## trigonal Li$_{3}$Ag$_{4}$Zn$_{2}$ (space group P$\bar{3}$m1)
r2SCAN meta-GGA results
states at the Fermi level per eV per atom of its element (Ag 4d): 0.038
states at the Fermi level per eV per atom of its element (Zn 3d): 0.005

## Zr5Bi (space group Cmmm)
r2SCAN meta-GGA results
states at the Fermi level per eV per atom of its element (Zr 4d): 1.03
states at the Fermi level per eV per atom of its element (Bi 6s): 0.025
states at the Fermi level per eV per atom of its element (Bi 6p): 0.14

## cubic BaNi$_{3}$P$_{3}$ (space group Pm$\bar{3}$n)
r2SCAN meta-GGA results
states at the Fermi level per eV per atom of its element (Ba 5d): 0.27
states at the Fermi level per eV per atom of its element (Ni 3d): 0.76
states at the Fermi level per eV per atom of its element (P 3p): 0.55

## Mg3FeRh4 (space group Pmmm)
r2SCAN meta-GGA results
states at the Fermi level per eV per atom of its element (Fe 3d): 0.26
states at the Fermi level per eV per atom of its element (Rh 4d): 0.34

## monoclinic Cu$_{5}$Si$_{2}$Se$_{7}$ (space group C2)
r2SCAN meta-GGA results
states at the Fermi level per eV per atom of its element (Cu 3d): 0.55
states at the Fermi level per eV per atom of its element (Si 3p): 0.044
states at the Fermi level per eV per atom of its element (Se 4p): 0.47

## trigonal Ta$_{3}$C$_{2}$ (space group P$\bar{3}$m1)
r2SCAN meta-GGA results
states at the Fermi level per eV per atom of its element (Ta 5d): 0.66
states at the Fermi level per eV per atom of its element (C 2p): 0.15

## trigonal Sr$_{9}$Bi$_{3}$N$_{2}$ (space group P$\bar{3}$m1)
r2SCAN+rVV10 results
states at the Fermi level per eV per atom of its element (Sr 4d): 0.26
states at the Fermi level per eV per atom of its element (Bi 6s): 0.025
states at the Fermi level per eV per atom of its element (Bi 6p): 0.043
states at the Fermi level per eV per atom of its element (N 2p): 0.011

## monoclinic FeCo$_{2}$ (space group C2/m)
r2SCAN meta-GGA results
states at the Fermi level per eV per atom of its element (Fe 3d): 0.36
states at the Fermi level per eV per atom of its element (Co 3d): 0.68

## Ni3Co3S8 (space group R-3m)
r2SCAN meta-GGA results
states at the Fermi level per eV per atom of its element (Ni 3d): 0.28
states at the Fermi level per eV per atom of its element (Co 3d): 0.59
states at the Fermi level per eV per atom of its element (S 3p): 0.29

## orthorhombic Pd$_{8}$GeSb$_{2}$ (space group Immm)
r2SCAN meta-GGA results
states at the Fermi level per eV per atom of its element (Pd 4d): 0.23
states at the Fermi level per eV per atom of its element (Ge 4s): 0.053
states at the Fermi level per eV per atom of its element (Ge 4p): 0.41
states at the Fermi level per eV per atom of its element (Sb 5s): 0.053
states at the Fermi level per eV per atom of its element (Sb 5p): 0.36

## monoclinic Sr$_{3}$IrGa$_{3}$ (space group C2/m)
r2SCAN meta-GGA results
states at the Fermi level per eV per atom of its element (Sr 4d): 0.55
states at the Fermi level per eV per atom of its element (Ir 5d): 0.64
states at the Fermi level per eV per atom of its element (Ga 4s): 0.031
states at the Fermi level per eV per atom of its element (Ga 4p): 0.92

## orthorhombic Sc$_{3}$Pd$_{4}$Al$_{4}$ (space group Immm)
r2SCAN meta-GGA results
states at the Fermi level per eV per atom of its element (Sc 3d): 1.30
states at the Fermi level per eV per atom of its element (Pd 4d): 0.17
states at the Fermi level per eV per atom of its element (Al 3p): 0.44

## monoclinic Ca$_{8}$PdZn$_{2}$ (space group C2/m)
r2SCAN meta-GGA results
states at the Fermi level per eV per atom of its element (Ca 3d): 0.94
states at the Fermi level per eV per atom of its element (Pd 4d): 0.073
states at the Fermi level per eV per atom of its element (Zn 3d): 0.005

## rhombohedral Mn$_{4}$Co$_{3}$ (space group R$\bar{3}$)
r2SCAN meta-GGA results
states at the Fermi level per eV per atom of its element (Mn 3d): 0.42
states at the Fermi level per eV per atom of its element (Co 3d): 0.58

## cubic CaYCuGa (space group F$\bar{4}$3m)
r2SCAN meta-GGA results
states at the Fermi level per eV per atom of its element (Ca 3d): 0.38
states at the Fermi level per eV per atom of its element (Y 4d): 0.76
states at the Fermi level per eV per atom of its element (Cu 3d): 0.15
states at the Fermi level per eV per atom of its element (Ga 4s): 0.023
states at the Fermi level per eV per atom of its element (Ga 4p): 0.84

## tetragonal ScZrFeRh (space group P4mm)
r2SCAN meta-GGA results
states at the Fermi level per eV per atom of its element (Sc 3d): 0.19
states at the Fermi level per eV per atom of its element (Zr 4d): 0.22
states at the Fermi level per eV per atom of its element (Fe 3d): 0.29
states at the Fermi level per eV per atom of its element (Rh 4d): 0.21

## Ti3VIn2C2 (space group P3m1)
r2SCAN meta-GGA results
states at the Fermi level per eV per atom of its element (Ti 3d): 0.46
states at the Fermi level per eV per atom of its element (V 3d): 0.79
states at the Fermi level per eV per atom of its element (In 5s): 0.016
states at the Fermi level per eV per atom of its element (In 5p): 0.084
states at the Fermi level per eV per atom of its element (C 2p): 0.019

## orthorhombic Ba$_{4}$Pt$_{3}$Cu (space group Pmm2)
r2SCAN meta-GGA results
states at the Fermi level per eV per atom of its element (Ba 5d): 0.33
states at the Fermi level per eV per atom of its element (Pt 5d): 0.070
states at the Fermi level per eV per atom of its element (Cu 3d): 0.041

## monoclinic Ti$_{3}$Ni$_{2}$Pt$_{2}$As$_{4}$ (space group Pm)
r2SCAN meta-GGA results
states at the Fermi level per eV per atom of its element (Ti 3d): 0.54
states at the Fermi level per eV per atom of its element (Ni 3d): 0.26
states at the Fermi level per eV per atom of its element (Pt 5d): 0.11
states at the Fermi level per eV per atom of its element (As 4s): 0.007
states at the Fermi level per eV per atom of its element (As 4p): 0.081

## tetragonal Sc$_{2}$Rh (space group I4/mcm)
r2SCAN meta-GGA results
states at the Fermi level per eV per atom of its element (Sc 3d): 1.13
states at the Fermi level per eV per atom of its element (Rh 4d): 0.17

## orthorhombic Nd$_{3}$Cu$_{4}$Ge$_{4}$ (space group Immm)
r2SCAN meta-GGA results
states at the Fermi level per eV per atom of its element (Nd 5d): 0.33
states at the Fermi level per eV per atom of its element (Cu 3d): 0.090
states at the Fermi level per eV per atom of its element (Ge 4s): 0.011
states at the Fermi level per eV per atom of its element (Ge 4p): 0.20

## tetragonal FeCo$_{4}$Al$_{5}$ (space group P4/mmm)
r2SCAN meta-GGA results
states at the Fermi level per eV per atom of its element (Fe 3d): 0.49
states at the Fermi level per eV per atom of its element (Co 3d): 0.23
states at the Fermi level per eV per atom of its element (Al 3p): 0.085

## orthorhombic Lu$_{3}$Co (space group Pnma)
r2SCAN meta-GGA results
states at the Fermi level per eV per atom of its element (Lu 5d): 0.90
states at the Fermi level per eV per atom of its element (Lu 4f): 0.004
states at the Fermi level per eV per atom of its element (Co 3d): 0.54

## orthorhombic Ta$_{3}$AlB$_{4}$ (space group Pmmm)
r2SCAN meta-GGA results
states at the Fermi level per eV per atom of its element (Ta 5d): 0.92
states at the Fermi level per eV per atom of its element (Al 3p): 0.16
states at the Fermi level per eV per atom of its element (B 2p): 0.086